Calculated properties

The band of the Si-O stretch of O bonded to Hf and Si (mixed with the Hf-O stretch of O bonded to Hf and Si; one mode per cell) at the reacting site before the step Hf-O-H* + SiMe3(NMe2) → Hf-O-SiMe3* + HNMe2 (earlier: HfCl4 binds at O-H and loses Cl as HCl, then H2O replaces the grafted group's Cl with OH, releasing HCl (three times)) on α-cristobalite SiO2(101) with a single-silanol density of 4.9 nm⁻² (simulation cell of 1.6 nm²) was studied in PBEsol (remark: not checked against measurements), where its IR band intensity per simulation cell (electric field along the surface normal) equals 340 km/mol.